Calculated properties

Formula; Symmetry; Case; Method; Remark; Result
NH2/NH-terminated β-Si3N4(0001) (6.0 NH2/nm², 6.0 NH/nm²); -; "etch step (*N)SiF3 + CHF3(g) → *N(CHF2) + SiF4(g) (CHF3 breaking the last Si-N back bond; once the site has reacted with 2 HF), in-plane cell area of 1.50 nm²"; HSE06-D3(BJ)//r2SCAN+rVV10 with a CCSD(T) cluster correction; not checked against measurements; "binding energy of the reactant to the surface (negative if bound) -0.32 eV; net energy change from isolated reactants to isolated products -0.38 eV; reaction energy before product desorption (relative to isolated reactants) -0.74 eV"
SiO2 on Si(001); -; "O atom (bonded to 2 Si at 1.60 to 1.63 Å with an angle of 158°; 3.5 Å from the defect's centre; 1.0 Å into the Si from the interface) at a Si dangling bond (backed by three Si, a model of the Pb1 centre) with added O (charge 0; spin moment 1 μB; 0.6 Å into the Si from the interface) in a stack"; hybrid DFT (HSE06); "one small model of the interface; the defect has rebonded away from its first site"; ground-state IAO charge of O -0.90 e
amorphous In-Ga-O with In:Ga = 1:2; -; "O atom (bonded to 2 In and 1 Ga; 3.49 Å from the defect) at an O vacancy holding one H (charge +1; as H on metal; the missing O was bonded to 1 In and 2 Ga; nearest metals Ga at 1.9 Å, In at 2.3 Å, Ga at 2.5 Å, Ga at 2.8 Å and Ga at 3.5 Å)"; DFT (r2SCAN); "not checked against measurements; a learned potential made the glass; without the cell's charged background, about 0.2 eV higher per unit of positive charge; with the core hole its sign may differ"; "initial-state O 1s core-level binding energy shift relative to the O average in the defect-free film -0.77 eV; initial-state O 1s core-level shift (CLS) from the same atom's binding energy in the pristine structure 0.03 eV"
extra O atom at an interstitial site near the amorphous HfO2/amorphous In2O3 interface; -; 1.7 Å into the amorphous HfO2 from interface 2, bonded to 2 In + 1 O at charge +2, bonded to 2 Hf + 1 In at charge -2, Fermi level at the VBM of amorphous In2O3, against O2 molecules; DFT (r2SCAN); "one site in one model; includes a wider rearrangement of the stack; the defect moves or rebonds away from this site; not converged with the cell's size; not checked against measurements"; formation energy, charge state -2 2.48 eV
gaseous NbPhF4⁻; -; doublet, anion of: tetrafluoro(phenyl)niobium; ωB97X-D3(BJ); -; "net Hirshfeld charge on the Nb atom 0.78 e; Hirshfeld group charge of Ph -0.39 e; least positive Hirshfeld partial charge among the fluorine atoms -0.38 e; most positive stockholder (Hirshfeld) charge of any F atom -0.32 e; Hirshfeld spin population on the Nb atom 0.83; Hirshfeld spin population of the Ph ligand 0.04"
acid hydrolysis of the Zn–Te bond in the ZnTe cluster model Zn(OH)(H2O)2-TeH by aqueous H3O⁺; -; with 3 extra water molecules treated explicitly, 1 mol L⁻¹ etchant, via hydrolysis; ωB97M-V/SMD//B3LYP-D4; "this method missed its lab check; includes the metal's uptake of water; the metal may hold too few waters"; "reactant complex (RC) electronic energy relative to infinitely separated reactants -127.6 kJ/mol; electronic energy of the Zn–Te bond-breaking TS with respect to the isolated reactants -81.4 kJ/mol; electronic energy of the product complex relative to the isolated reactants -94.7 kJ/mol"
amorphous SiO2 of ordinary density, built by bond switching; -; one Cl2 molecule, at one cell's bottleneck, in a ring of 7 Si and 7 O atoms, centred 2.54 Å from the nearest atom of the undisturbed glass, closest contact Cl to O 2.61 Å; transition-state theory on r2SCAN+rVV10; "not checked against measurements; the glass is a bond-switching model; uncertain by an order of magnitude or more; a real film may be far more permeable"; "log₁₀[P/(mol m⁻¹ s⁻¹ Pa⁻¹)] (that cell, dilute gas, 200 °C) -30.5; log₁₀[P/(mol m⁻¹ s⁻¹ Pa⁻¹)] (that cell, dilute gas, 400 °C) -26.2; log₁₀[P/(mol m⁻¹ s⁻¹ Pa⁻¹)] (that cell, dilute gas, 900 °C) -21.8"
isolated Ag adatom on Al(111) under 3% biaxial compressive strain; -; -; transition-state theory on r2SCAN+rVV10; "not checked against measurements; only a scale, as the barrier is under 3 kT"; "site-to-site jump frequency per path along the easiest direction at 25 °C 8.8e+10 s⁻¹; site-to-site jump frequency per path along the easiest direction at 100 °C 1.5e+11 s⁻¹; site-to-site jump frequency per path along the easiest direction at 250 °C 2.8e+11 s⁻¹; site-to-site jump frequency per path along the easiest direction at 400 °C 3.9e+11 s⁻¹"
rhombohedral lanthanum aluminum oxide; -; Si_{Al}–N_{O} pair, minimum-energy configuration at every charge state; hybrid DFT (HSE06); "rough, as the host's stress is far from linear; the supercell may bias an open shell's anisotropy; not checked against measurements"; "dE_f/dε_∥ ((001) biaxial strain, tension positive, charge state +1, EF = E_VBM) 56 meV/%; lowest slope of formation energy vs. tensile strain among defect orientations, uniaxial stress along [100], charge +1, Fermi level at the valence band maximum -30 meV/%; maximum strain derivative of the defect formation energy over orientations, uniaxial tension along [100], charge state +1, Fermi level at the VBM 42 meV/%"
2H-MoS2; P63/mmc; Se on S's site next to interstitial H, 2H polytype, at the measured lattice, charge -1, Cs symmetry, local vibrational mode: the 2nd highest of 3, a bend or wag of H across its bond to S; hybrid DFT (HSE06); -; harmonic frequency 821 cm-1
zinc-blende cadmium(II) telluride; #216; Mo_{Cd} defect, total magnetization (μB): 3 for q = +1, 4 for q = 0; DD-r2SCAN + one-dimensional multiphonon theory with HSE06 coupling; "from an extrapolated curve; such values missed their lab check badly, and real capture can be far faster"; direct nonradiative multiphonon hole capture cross section at T = 300 K, initial charge state 0 3.3e-20 cm²
gas-phase ligand-exchange reaction ScBr3 + BCl3 → ScBr2Cl + BBrCl2; -; -; collision-limit rate theory on PW6B95-D3(BJ)//ωB97X-D3(BJ); "not checked against measurements; no saddle was found, and the real rate may be far lower"; "log10 of an upper limit on the rate constant (cm³ molecule⁻¹ s⁻¹) at 100 °C in the high-pressure limit -10.4; log10 of an upper limit on the rate constant (cm³ molecule⁻¹ s⁻¹) at 200 °C in the high-pressure limit -10.1; log10 of an upper limit on the rate constant (cm³ molecule⁻¹ s⁻¹) at 300 °C in the high-pressure limit -9.9; log10 of an upper limit on the rate constant (cm³ molecule⁻¹ s⁻¹) at 400 °C in the high-pressure limit -9.7"